{"formula": "La on Si's site near the interface of SiO2 on the polar faces of 4H-SiC", "case": "0.9 Å into the 4H-SiC from interface 2, the C face, (000-1), of 4H-SiC against SiO2, at a site bonded to 4 C", "xc": "r2SCAN", "remark": "one site in one model; includes a wider rearrangement of the stack", "disproportionation energy U_eff for 2 D^q → D^(q+1) + D^(q−1), q = +1 [eV]": 1.25, "disproportionation energy U_eff for 2 D^q → D^(q+1) + D^(q−1), q = 0 [eV]": 1.01}
{"formula": "interstitial H near the a-La2O3/a-SiO2 interface", "case": "within amorphous SiO2, 4.2 Å off interface 1, attached to 1 O in charge state q = +1, to 1 Si in charge state q = -1", "xc": "HSE06", "remark": "one site in one model; not converged with the cell's size; its depth differs with its charge; this method missed its lab check", "disproportionation energy U_eff for 2 D^q → D^(q+1) + D^(q−1), q = 0 [eV]": -2.40}
{"formula": "Ga interstitial at the a-SiO2/a-InGaZnO4 interface, structural model 2", "case": "2.3 Å from interface 2 in a-SiO2, bonded to 4 O for q = +3 and to 1 O for q = +1", "xc": "TASK", "remark": "one site in one model; not converged with the cell's size; its depth differs with its charge; the same calculation in HSE06 missed its lab check", "disproportionation energy U_eff for 2 D^q → D^(q+1) + D^(q−1), q = +2 [eV]": -0.49}